WSeTe (Cm), -0.8% biaxial strain in the (001) plane
functional: rVV10
volume per atom: 23.7 Å^3/atom